gas-phase reaction P(OSiMe3)3 → P(OSiMe3)2 + OSiMe3; a collision-limit estimate on CCSD(T)//PBE0-D3(BJ) (remark: not checked against measurements); log10 of an upper bound on the high-pressure rate constant in s⁻¹ (200 °C): -29.9; log10 of an upper bound on the high-pressure rate constant in s⁻¹ (300 °C): -21.0; log10 of an upper bound on the high-pressure rate constant in s⁻¹ (400 °C): -14.7
TiCl4 adsorbed on bare α-Al2O3(0001), coverage 0.73 per nm², intact; RPA+rSE@PBEsol//r²SCAN+rVV10 (remark: not checked against measurements; partly dissociated, with a bond stretched by over 18%); adsorption energy (negative if bound): -3.74 eV
B substituting for Si at the (110) twin boundary in MnP-type NiSi, substituting for Si 3.3 Å from the boundary plane, one solute atom per 0.68 nm²; r2SCAN (remark: not checked against measurements); segregation energy from a substitutional site in bulk NiSi (negative if bound): -0.04 eV
amorphous SiO2 on amorphous InGaZnO4, O atom (bonded to 1 Si at 1.60 Å and 1 In at 2.01 Å with an angle of 136°; 1.5 Å from the defect's centre; 1.1 Å into the amorphous SiO2 from the interface) at interstitial H (charge +1; at the interface) in a stack; PBEsol ΔSCF on HSE06 geometries (remark: atoms' shifts narrowly missed their lab check; one small model of the interface; includes a wider rearrangement of the stack); core-level O 1s binding-energy shift (relative to the same atom without the defect): 1.22 eV; initial-state part of the O 1s shift (relative to the same atom without the defect): 1.26 eV; final-state (screening) part of the O 1s shift (relative to the same atom without the defect): -0.04 eV
silicon-I, H–vacancy defect pair (Hᵢ–V_Si), charge 0, spin 1/2, about Cs symmetry, nucleus: Si with 4 Si at 2.34 to 2.38 Å, 5.95 Å from the atom with the most spin, mean of 2 alike; PBEsol on HSE06 geometries; net spin on the atom (in its Voronoi cell): 0.022 electrons
SiMeCl3 adsorbed on bare W(110), coverage 0.88 per nm², intact; rev-vdW-DF2 (remark: the same calculation in r2SCAN+rVV10 missed its lab check; at best metastable, as a reacted form is lower in r2SCAN+rVV10); adsorption energy (negative if bound): -0.64 eV
SiO₂(101) (α-cristobalite, single SiOH: 4.9 nm⁻²), O atom (in C9H17HfN2O3; bonded to 2 O) of the adsorbed product of the step O-Hf(C5H5)(NMe2)2* + O3 → O-Hf(C5H5)(NMe2)(NMeCH2-OOOH)* (earlier: HfCp(NMe2)3 binds at O-H and loses NMe2 as HNMe2), coverage 0.61 per nm²; PBEsol ΔSCF on r²SCAN+rVV10 geometries (remark: not checked against measurements; the product may have lower forms; less sure, as electrons probably drifted into a level that the hole pulls down); core-level O 1s binding-energy shift (relative to O bonded to 2 O in gaseous O3): -6.50 eV
Si₂(ads) → 2 Si(ads) on Rh(211); harmonic transition-state theory on RPBE//rev-vdW-DF2 (remark: the barrier may be too low, as DFT didn't follow the whole path); log10 of the backward rate constant in s⁻¹ (300 °C, per site at unit coverages): 5.8
amorphous In-Zn oxide (In:Zn = 5:1), O atom (bonded to 3 In and 1 Zn; 3.81 Å from the defect) at interstitial H (charge +1; as a hydroxyl; nearest metals In at 2.4 Å, In at 2.5 Å, In at 2.6 Å, In at 2.8 Å and In at 3.3 Å); HSE06 on r²SCAN geometries (remark: such values missed their lab check; a learned potential made the glass); quadrupole coupling C_Q of ¹⁷O: -1.22 MHz
a-In–Ga–Zn–O with cation ratio In:Ga:Zn = 1:3:2, Ga atom (with a share of the trapped electrons; neighbours O at 1.87, 1.88 and 1.90 Å; nearest metal Ga at 2.57 Å; 1.66 Å from the defect) at an O vacancy (charge 0; the missing O was bonded to 3 Ga; nearest metals Ga at 1.4 Å, Ga at 1.7 Å, Ga at 1.9 Å, Zn at 3.5 Å and Zn at 3.5 Å); r2SCAN (remark: such values missed their lab check; a learned potential made the glass); quadrupole coupling C_Q of ⁷¹Ga: -13.1 MHz; field-gradient asymmetry η: 0.71
cubic magnesium oxide (#225), P substitutional on O, charge -1, no free-carrier scattering; PBEsol (partly with r²SCAN force constants) + T-matrix and Boltzmann transport (remark: the same calculation in r2SCAN missed its lab check on dopants that give free carriers; the defect's scattering is probably a little low); threshold defect concentration (lowering the lattice thermal conductivity at 300 K by 10%): 1.9e+19 cm⁻³; threshold defect concentration (lowering the lattice thermal conductivity at 300 K by 50%): 3.5e+20 cm⁻³
clean ruthenium (0001) surface, inhibitor layer of butylamine (bound by BuNH2 → C4H10N* + ½ H2), 1.57 nm² cell; r²SCAN+rVV10 (remark: this method missed its lab check on layers' densities and losses); saturation coverage (until sites run out or further molecules gain over 1.1 eV less than the first): 2.5 molecules per nm²
gas-phase dissociative electron attachment e⁻ + AlMe(OH)2 → AlMe(OH) + OH⁻; r²SCAN-D4//ωB97X-D3(BJ) (remark: not checked against measurements); thermochemical threshold energy at 0 K: 3.72 eV
Nb_Co in CoSi₂(111) (Si-terminated, site depth 3.8 Å), Nb relaxes off the site; BEEF-vdW on rescaled rev-vdW-DF2 geometries (remark: the same calculation in rev-vdW-DF2 missed its lab check on pure metals; the thin clean slab is slightly more stable with its upper planes slid); substitution energy (Nb taken from solid Nb, Co returned to ferromagnetic solid Co): 1.90 eV
clean (001) surface of germanium with 2×1 periodicity, reaction BH3(g) → BH2* + H* (dissociative adsorption) at neighbouring atoms of two dimers in one row (bare Ge and bare Ge), 2.56 nm² cell; r²SCAN+rVV10; zero-point correction to the activation barrier (from the adsorbed state): -0.07 eV; zero-point correction to the transition-state energy (relative to the separated reactants): 0.01 eV; zero-point correction to the adsorption energy before reaction: 0.08 eV; zero-point correction to the reaction energy (from the separated reactants to the product): 0.07 eV
orthorhombic zirconium monosilicide (#63), Zr vacancy; PBEsol + transition-state theory with r²SCAN vibrations (remark: the same calculation in r2SCAN missed its lab check on diffusion in compounds; a lower path may exist); log10 of the defect's own diffusion coefficient in cm²/s at 300 °C (along c): -30.7